formula, system, method, remark, E_HOMO of the slab's top half (vs. vacuum level) [eV], LUMO level of the upper half of the slab relative to vacuum [eV]
initially clean GaN(10-10) with 9.1 adsorbed HBr molecules per nm², 0.99 nm² cell, r2SCAN+rVV10, "a rebuilt layer, which a real surface needn't reach", -7.08, -4.31